Simulation summary

Compound; Space group; System; Method; Remark; Result
Bi2CuO4; P4/ncc; point defect Mo_Bi, 1 out of 8; r2SCAN; not the ground state; "lattice constant a 8.415 Å; c lattice constant 5.831 Å; mean distance between the dopant and its 4 nearest neighbours 1.876 Å; ΔV_atom/V_atom -2.295 %"
NiCuZnAl; F-43m; -; r2SCAN; -; "lattice constant a 5.791 Å; ρ 7.339 g cm⁻³; mean NN distance 2.508 Å; smallest interatomic separation 2.508 Å"